r²SCAN gives trigonal Ge<sub>6</sub>NNb<sub>10</sub> (P-31m, no. 162) an abs(C<sub>Q</sub>) for N of 0.045 MHz and a highest N NQR frequency of 0.033 MHz.
r2SCAN+rVV10 gives monoclinic C<sub>7</sub>H<sub>7</sub>MnN<sub>7</sub>O (Cc, no. 9) an abs(C<sub>Q</sub>) for O of 9.96 MHz and a highest O NQR frequency of 2.98 MHz.
r²SCAN predicts that tetragonal BCuMgRh<sub>2</sub> (P4/mmm, no. 123) has an abs(C<sub>Q</sub>) for B of 0.612 MHz and a highest B NQR frequency of 0.306 MHz.
r²SCAN gives orthorhombic CCa<sub>2</sub>GaNi<sub>2</sub> (Immm, no. 71) an abs(C<sub>Q</sub>) for Ni of 15.2 MHz, a highest Ni NQR frequency of 7.67 MHz, a principal component of the electric field gradient at the gallium site of -13.5 ×10²¹ V/m², a Ga-site field-gradient asymmetry parameter of 0.82, an abs(C<sub>Q</sub>) for Ga of 56.0 MHz and a highest Ga NQR frequency of 31.0 MHz.
r²SCAN predicts that tetragonal Ca<sub>2</sub>GaOSc (P4/mmm, no. 123) has an abs(C<sub>Q</sub>) for Sc of 17.3 MHz, a highest Sc NQR frequency of 3.70 MHz, a principal component of the electric field gradient at the gallium site of -3.11 ×10²¹ V/m², a Ga-site field-gradient asymmetry parameter of 0.00, an abs(C<sub>Q</sub>) for Ga of 12.9 MHz and a highest Ga NQR frequency of 6.43 MHz.
r²SCAN predicts that hexagonal B<sub>2</sub>InNb<sub>4</sub>P (P-6m2, no. 187) has an abs(C<sub>Q</sub>) for B of 0.080 MHz, a highest B NQR frequency of 0.040 MHz, a principal component of the electric field gradient at the phosphorus site of -1.09 ×10²¹ V/m² and a P-site field-gradient asymmetry parameter of 0.00.
r2SCAN+U+rVV10 predicts that trigonal Br<sub>6</sub>NiZr (P-31m, no. 162) has an abs(C<sub>Q</sub>) for Zr of 8.15 MHz, a highest Zr NQR frequency of 2.45 MHz, a principal component of the electric field gradient at the bromine site of -18.8 ×10²¹ V/m², a Br-site field-gradient asymmetry parameter of 0.63, an abs(C<sub>Q</sub>) for Br of 140 MHz and a highest Br NQR frequency of 74.7 MHz.
r²SCAN gives CaNi2SiAs (I4mm) an abs(C<sub>Q</sub>) for As of 75.1 MHz and a highest As NQR frequency of 37.5 MHz.
r²SCAN predicts that orthorhombic Cu<sub>4</sub>HfSi<sub>4</sub>Zr<sub>2</sub> (Immm, no. 71) has an abs(C<sub>Q</sub>) for Zr of 9.17 MHz, a highest Zr NQR frequency of 2.68 MHz, a principal component of the electric field gradient at the copper site of -2.09 ×10²¹ V/m², a Cu-site field-gradient asymmetry parameter of 0.58, an abs(C<sub>Q</sub>) for Cu of 11.1 MHz and a highest Cu NQR frequency of 5.86 MHz.
r2SCAN+rVV10 gives orthorhombic Bi<sub>2</sub>K<sub>4</sub>Zn (C222<sub>1</sub>, no. 20) an abs(C<sub>Q</sub>) for Bi of 269 MHz and a highest Bi NQR frequency of 44.6 MHz.
r2SCAN+rVV10 gives Cs2LiNbSe4 (Fddd) an abs(C<sub>Q</sub>) for Li of 0.045 MHz, a highest Li NQR frequency of 0.023 MHz, a principal component of the electric field gradient at the niobium site of 1.20 ×10²¹ V/m², a Nb-site field-gradient asymmetry parameter of 0.85, an abs(C<sub>Q</sub>) for Nb of 9.27 MHz and a highest Nb NQR frequency of 1.45 MHz.
r²SCAN gives tetragonal C<sub>2</sub>CuRb (P4<sub>2</sub>/mmc, no. 131) an abs(C<sub>Q</sub>) for Cu of 100 MHz, a highest Cu NQR frequency of 50.2 MHz, a principal component of the electric field gradient at the carbon site of -5.20 ×10²¹ V/m² and a C-site field-gradient asymmetry parameter of 0.02.